Computed values

| Formula | Case | Method | Remark | Result |
|---|---|---|---|---|
| gaseous Rh(EtCp)(CO)2 | name: dicarbonyl(ethylcyclopentadienyl)rhodium | PBE0-D3(BJ)//ωB97X-D3(BJ) | not checked against measurements | vertical ionization energy 7.42 eV; IE_ad 7.15 eV; adiabatic EA 0.53 eV; vertical detachment energy of the anion 1.31 eV |
| gaseous iPr-amd | name: the neutral radical of the N,N'-diisopropylacetamidinato ligand | r²SCAN-D4//ωB97X-D3(BJ) | not checked against measurements | vertical ionization energy 8.45 eV; adiabatic ionization energy (rearranged cation) 5.69 eV; vertical electron affinity (VEA) 1.62 eV; vertical detachment energy of the anion 1.91 eV |
| gaseous InMe2(SiH3) | name: dimethyl(silyl)indium | CCSD(T)//ωB97X-D3(BJ) | not checked against measurements | vertical ionization energy 8.87 eV; IE_ad 7.95 eV; vertical electron affinity (VEA) 0.18 eV; adiabatic EA 0.68 eV; vertical detachment energy of the anion 1.36 eV |
| gaseous Ru(dmae)2 | name: bis(2-dimethylaminoethoxo)ruthenium | ωB97M-V//ωB97X-D3(BJ) | not checked against measurements; a ground state's spin is unsure | vertical ionization energy 6.15 eV; IE_ad 5.91 eV; adiabatic EA 0.21 eV |
| gaseous MoCl2(OEt) | name: dichloro(ethoxo)molybdenum | CCSD(T)//ωB97X-D3(BJ) | not checked against measurements | vertical ionization energy 8.46 eV; IE_ad 7.83 eV; vertical electron affinity (VEA) 0.97 eV; adiabatic EA 1.70 eV; vertical detachment energy of the anion 2.63 eV |
| gaseous RuCl(CO)3 | name: tricarbonylchlororuthenium | r²SCAN-D4//ωB97X-D3(BJ) | not checked against measurements | vertical ionization energy 9.14 eV; IE_ad 7.95 eV; vertical electron affinity (VEA) 2.55 eV; adiabatic EA 2.98 eV; vertical detachment energy of the anion 3.66 eV |
| gaseous HfCl2(OH)2 | name: dichlorodihydroxohafnium | r²SCAN-D4//ωB97X-D3(BJ) | not checked against measurements | vertical ionization energy 10.64 eV; IE_ad 10.48 eV; adiabatic EA 0.26 eV; vertical detachment energy of the anion 2.17 eV |
| gaseous Te(iPr)2 | name: diisopropyltellurium | ωB97M-V//ωB97X-D3(BJ) | not checked against measurements | vertical ionization energy 7.49 eV; IE_ad 7.44 eV |